Simulation summary

Task: estimate the DFT-PBEsol result for Cs₂TaNbO₆ [Fm3̄m, #225].
Answer: mean electron mass 0.39 electron masses

Task: estimate the DFT-PBEsol result for NaLaTi₂O₆ [P4/mmm, #123] (under +1.12% shear between [110] and [001]) (remark: doubtful).
Answer: hole mass (harmonic mean over directions) 1.219 m_e

In the lab, MnSiO3 (P-1) shows a formation enthalpy of -301.3 kcal/mol (291 K, crystalline).
Q: What does MS2 give for MnSiO3 [R-3] (remark: doubtful: it includes the strain energy of another functional's geometry)?
A: The energy of formation is -2.36 eV per atom.

Task: estimate the RPBE result for SiSn [F4̄3m, #216] (remark: doubtful: it includes the strain energy of another functional's geometry).
Answer: energy relative to the P-3m1 structure -53.54 meV/atom

Task: estimate the DFT (LDA) result for Cs₄MgAs₂Cl₁₂ [R3̄m, #166].
Answer: hole mass (harmonic mean over directions) 1.762 m_e

Task: estimate the PET-OMat-S (machine-learned potential) result for CdMgSSe [R3m, #160].
Answer: energy of formation -0.98 eV per atom

Q: What does DFT (LDA) give for Fe2GaAs [P21] (-1% biaxial strain in the (001) plane)?
A: The lattice constant a is 4.496 Å, the lattice constant b is 4.494 Å, the lattice constant c is 4.635 Å, the density is 9.098 g/cm³, the mean distance to the nearest neighbour is 2.299 Å and the shortest distance from Ga to its first shell of neighbours is 2.338 Å.

Task: estimate the DFT-PBE result for CoNi₄Si₁₀ [I4/mmm, #139] (+0.5% biaxial strain parallel to (001)).
Answer: density of states within about 0.4 eV of the Fermi level 0.251 states/eV per atom, energy relative to the unstrained cell 0.193 meV/atom and mean in-plane stress, positive in tension 0.713 GPa

Task: estimate the PET-OMat-S (machine-learned potential) result for PtNiGeSi [Pmn2₁, #31] (-3% [010] uniaxial strain).
Answer: volume 14.5 Å³ per atom

Task: estimate the HSE06@PBE result for Ga₅AlAs₆ [R3, #146].
Answer: computed smallest direct gap 1.354 eV

Task: estimate the DFT (LDA) result for NbSnS₂Se₂ [P3m1, #156].
Answer: density of states within about 0.2 eV of the Fermi level 0.545 states/eV per atom

Task: estimate the DFT-PBEsol result for gamma′-Fe₂Ni₂N (-1.2% biaxial strain parallel to (001)).
Answer: density of states within about 0.2 eV of the Fermi level 0.907 states/eV per atom, spin polarisation near the Fermi level -64.46 % and largest spin moment on one atom 3.043 μB

Q: What does GFN1-xTB (tight binding) give for Si₂CGe [Cm, #8] (-1% biaxial strain parallel to (001))?
A: The volume is 18.7 Å³ per atom.

Task: estimate the DFT-PBEsol result for Cu₂AuIn [F4̄3m, #216].
Answer: computed band gap 0.00 eV

Task: estimate the DFT-PBEsol result for Cu₅Cl₄Br [I4/mmm, #139].
Answer: lowest optical phonon at the zone centre (negative if imaginary) -52.99 cm⁻¹ and mean electronic relative permittivity 7.568

Task: estimate the DFT-PBE result for SnGeSiS₆ [Cc, #9] (-2% biaxial strain parallel to (001)).
Answer: energy relative to the unstrained cell 2.432 meV/atom and mean in-plane stress, positive in tension -0.688 GPa

Q: What does DFT-PBEsol give for GaAl₂AsSb₂ [Imm2, #44] (under 1.5 GPa pressure)?
A: The lattice constant a is 4.211 Å, the lattice constant b is 12.61 Å, the lattice constant c is 5.935 Å, the density is 4.658 g/cm³, the mean distance to the nearest neighbour is 2.511 Å and the shortest distance from Sb to its first shell of neighbours is 2.621 Å.

Task: estimate the PBE0@PBE result for Ge₃Si₃N₈ [Imm2, #44] (+2.25% [100] uniaxial strain, lateral dimensions fixed).
Answer: computed smallest direct gap 3.793 eV

Task: estimate the DFT-PBE result for SmFe₆Ga₆ [Immm, #71].
Answer: energy of formation -0.30 eV per atom

Q: What does DFT-PBE give for RhCu [P6̄m2, #187]?
A: The energy of formation is 0.11 eV per atom.

Q: What does PET-OMAD-S (machine-learned potential) give for Cd₅Se₂Te₃ [R3m, #160] (under +3.38% shear between [11̄00] and [112̄0])?
A: The energy relative to the unstrained cell is 1.745 meV/atom and the shear stress is 0.536 GPa.

Q: What does DFT (LDA) give for Ti2AgCu [P4mm] (+1.12% shear strain between [001] and [100])?
A: The density of states within about 0.2 eV of the Fermi level is 0.561 states/eV per atom, the mean Fermi velocity is 3.879 10⁵ m/s, the energy relative to the unstrained cell is 0.570 meV/atom and the shear stress is 1.092 GPa.

Task: estimate the SevenNet-0 (machine-learned potential) result for GaAlSb₂ [R3m, #160].
Answer: energy of formation -0.17 eV per atom

Q: What does HSE06@PBE give for Zn₃S₂Se [Cm, #8] (-0.8% [100] uniaxial strain)?
A: The computed band gap is 2.83 eV.